## Sc<sub>4</sub>RhInGa<sub>2</sub>(10-10) slab (No. 166), 4.1 Å thin film
PBEsol results
electronic density of states near the Fermi level (within about 0.2 eV): 1.087 states/eV per atom

## CaY2Ru (P4/mmm), (110) surface, 7.2 Å film
r2SCAN+rVV10 results
electronic density of states near the Fermi level (within about 0.2 eV): 1.061 states/eV per atom